{"compound": "lutetium-doped ZrO2, monoclinic P21/c polymorph, 6.25% cation-site substitution, 1.56% of O sites vacant as compensation", "system": "coherent with the (001) plane of the polar phase at 0% biaxial strain, in its own most stable orientation, one SQS supercell (Zr30Lu2O63)", "method": "r2SCAN+rVV10", "remark": "not checked against measurements", "energy relative to the polar orthorhombic Pca2_1 film [meV per formula unit]": -24.9}
{"compound": "Y-doped antipolar orthorhombic Pbca HfO2 with 12.5% Y on the cation sites and 3.12% charge-compensating O vacancies on the O sites", "system": "coherent with the (111) plane of the polar phase at -2% biaxial strain, in its own most stable orientation, one SQS supercell (Hf28Y4O62)", "method": "HSE06 on r2SCAN+rVV10 geometries", "remark": "not checked against measurements", "energy relative to the polar orthorhombic Pca2_1 film [meV per formula unit]": 5.7}
{"compound": "lanthanum-doped HfO2, monoclinic P21/c polymorph, 6.25% cation-site substitution, 1.56% of O sites vacant as compensation", "system": "coherent with the (001) plane of the polar phase at +2% biaxial strain, in its own most stable orientation, one SQS supercell (Hf30La2O63)", "method": "LDA", "remark": "not checked against measurements", "energy relative to the polar orthorhombic Pca2_1 film [meV per formula unit]": -47.9}
{"compound": "Sn-doped antipolar orthorhombic Pbca ZrO2 with 6.25% of the cation sites occupied by Sn", "system": "coherent with the (001) plane of the polar phase at 0% biaxial strain, in its own most stable orientation, one SQS supercell (Zr30Sn2O64)", "method": "HSE06 on r2SCAN+rVV10 geometries", "remark": "not checked against measurements", "energy relative to the polar orthorhombic Pca2_1 film [meV per formula unit]": -2.2}
{"compound": "Ga-doped antipolar orthorhombic Pbca ZrO2 with 6.25% Ga on the cation sites and 1.56% charge-compensating O vacancies on the O sites", "system": "coherent with the (001) plane of the polar phase at +3% biaxial strain, in its own most stable orientation, one SQS supercell (Zr30Ga2O63)", "method": "r2SCAN+rVV10", "remark": "not checked against measurements; the polar phase is strongly distorted", "energy relative to the polar orthorhombic Pca2_1 film [meV per formula unit]": 2.3}
{"compound": "polar orthorhombic (Pca21) HfO2 with Lu on 6.25% of the cation sites and compensating vacancies on 1.56% of the O sites", "system": "coherent with the (001) plane of the polar phase at -2% biaxial strain, in its own most stable orientation, one SQS supercell (Hf30Lu2O63)", "method": "LDA", "remark": "not checked against measurements", "energy relative to the polar orthorhombic Pca2_1 film [meV per formula unit]": -25.5}
{"compound": "tetragonal (P42/nmc) Hf0.5Zr0.5O2 with Ga on 12.5% of the cation sites and compensating vacancies on 3.12% of the O sites", "system": "clamped to the polar phase's (001) plane at -2% biaxial strain, in its own lowest orientation, one quasi-random Hf14Zr14Ga4O62 cell", "method": "LDA", "remark": "the same calculation in r2SCAN+rVV10 missed its lab check; the tetragonal cell is distorted, and is tetragonal only on average", "energy relative to the polar orthorhombic Pca2_1 film [meV per formula unit]": -54.2}
{"compound": "polar orthorhombic (Pca21) Hf0.5Zr0.5O2 with Ca on 6.25% of the cation sites and compensating vacancies on 3.12% of the O sites", "system": "coherent with the (111) plane of the polar phase at 0% biaxial strain, in its own most stable orientation, one SQS supercell (Hf15Zr15Ca2O62)", "method": "r2SCAN+rVV10", "remark": "not checked against measurements", "energy relative to the polar orthorhombic Pca2_1 film [meV per formula unit]": 0.0}
{"compound": "beryllium-doped HfO2, monoclinic P21/c polymorph, 3.12% cation-site substitution, 1.56% of O sites vacant as compensation", "system": "coherent with the (111) plane of the polar phase at 0% biaxial strain, in its own most stable orientation, one SQS supercell (Hf31BeO63)", "method": "LDA", "remark": "not checked against measurements; the monoclinic phase is strongly distorted", "energy relative to the polar orthorhombic Pca2_1 film [meV per formula unit]": 40.4}
{"compound": "Gd-doped antipolar orthorhombic Pbca HfO2 with 6.25% Gd on the cation sites and 1.56% charge-compensating O vacancies on the O sites", "system": "coherent with the (111) plane of the polar phase at +1% biaxial strain, in its own most stable orientation, one SQS supercell (Hf30Gd2O63)", "method": "PBEsol", "remark": "not checked against measurements", "energy relative to the polar orthorhombic Pca2_1 film [meV per formula unit]": -10.6}
{"compound": "monoclinic (P21/c) HfO2 with Ce on 12.5% of the cation sites", "system": "clamped to the polar phase's (001) plane at 0% biaxial strain, in its own lowest orientation, one quasi-random Hf28Ce4O64 cell", "method": "LDA", "remark": "not checked against measurements", "energy relative to the polar orthorhombic Pca2_1 film [meV per formula unit]": -11.4}
{"compound": "monoclinic (P21/c) HfO2 with Ce on 6.25% of the cation sites", "system": "clamped to the polar phase's (001) plane at +3% biaxial strain, in its own lowest orientation, one quasi-random Hf30Ce2O64 cell", "method": "LDA", "remark": "not checked against measurements", "energy relative to the polar orthorhombic Pca2_1 film [meV per formula unit]": -102.9}